We ran r²SCAN on U$_{2}$PtC$_{2}$ (No. 139) and found that its sizes of spin moments (with spin-orbit coupling, U) is 1.12 μB and its net spin moment (with spin-orbit coupling) is 2.79 μB per formula unit.

When RbCmTe$_{4}$ (No. 125) is calculated with r2SCAN+rVV10, the sizes of spin moments (with spin-orbit coupling, Cm) is 6.74 μB.

We ran r2SCAN+U on RbUCl4 (C2/c) and found that its sizes of spin moments (with spin-orbit coupling, U) is 2.51 μB and its net spin moment (with spin-orbit coupling) is 2.91 μB per formula unit.

We ran r²SCAN on Hf$_{2}$Fe$_{3}$Ir (No. 194) and found that its sizes of spin moments (with spin-orbit coupling, Fe) is 2.43 μB.

We ran r²SCAN on Y$_{3}$IrO$_{7}$ (No. 63) and found that its sizes of spin moments (with spin-orbit coupling, Ir) is 0.78 μB.

When WICl3 (C2/c) is calculated with r2SCAN+U+rVV10, the sizes of spin moments (with spin-orbit coupling, W) is 1.21 μB.

When Cu$_{2}$NpRuO$_{8}$ (No. 65) is calculated with r2SCAN+U, the sizes of spin moments (with spin-orbit coupling, Cu) is 0.66 μB, the sizes of spin moments (with spin-orbit coupling, Np) is 0.87 μB and the net spin moment (with spin-orbit coupling) is 0.93 μB per formula unit.

We ran r2SCAN+rVV10 on Tl2Cr2USe6 (C2/m) and found that its sizes of spin moments (with spin-orbit coupling, Cr) is 2.98 μB, its sizes of spin moments (with spin-orbit coupling, U) is 1.84 μB and its net spin moment (with spin-orbit coupling) is 7.89 μB per formula unit.